First-principles data

Pt2NiGa (space group P4/mmm) (+2.25% shear strain between [001] and [100]) was studied in SCAN+rVV10, where its theoretical band gap equals 0.00 eV.
Within LDA, ε-Fe₃N is found to have a theoretical band gap of 0.00 eV.
vanadium cobalt germanide (VCoGe) (space group F4̄3m) was studied in TASK, where its theoretical band gap equals 1.03 eV.
ordered Ti₂Ni₂InSb₀.₅As₀.₅ (space group I4̄) was studied in PBEsol, where its theoretical band gap equals 0.47 eV.
potassium zinc antimonide (K₄ZnSb₂) (space group R3̄m) was studied in LDA, where its theoretical band gap equals 0.99 eV.
the Zr-Ti-Ag-Au compound Zr₆Ti₄AgAu (space group I4/mmm) was studied in HSE06, where its theoretical band gap equals 0.00 eV.
Within HSE06, cadmium zinc sulfide (CdZn₂S₃) (space group Imm2) is found to have a theoretical band gap of 2.77 eV.
strontium zinc germanide (Sr₂Zn₃Ge) (space group Pmm2) was studied in PBEsol, where its theoretical band gap equals 0.00 eV.
Within LDA, ordered MgSe₀.₇₅Te₀.₂₅ (space group Cm) (-0.5% uniaxial strain parallel to [010]) is found to have a theoretical band gap of 1.98 eV.
ZnNa₂GeS₃Te (space group Cm) was studied in DD-r2SCANH, where its theoretical band gap equals 2.31 eV.
Within HLE17, tantalum oxide (Ta₂O₅) (space group C2/m) (pressure: 6 GPa) is found to have a theoretical band gap of 2.31 eV. Experiment gives Ta2O5 (phase not stated) at ambient pressure a band gap of 3.9 eV.
lanthanum ruthenium nickel phosphide (LaRuNiP₂) (space group I4̄m2) was studied in HSE06, where its theoretical band gap equals 0.00 eV.
Within SOGGA, the Au-Sn compound AuSn₂ (space group R3̄m) (+0.75% shear deformation between [112̄0] and [0001]) is found to have a theoretical band gap of 0.00 eV. Measurements on unstrained AuSn2 (Pbca) find a band gap of 0 eV (a metal, no gap).
Within B3PW91, stannite SnZnCu₂S₄ is found to have a theoretical band gap of 1.53 eV.
Within HSE06, Mg₅Be₃S₆Se₂ (space group P3m1) is found to have a theoretical band gap of 3.58 eV.
ZrPd3Au2 (space group Cmmm) (+2% biaxial strain in the (001) plane, other dimensions held) was studied in HSE06, where its theoretical band gap equals 0.00 eV.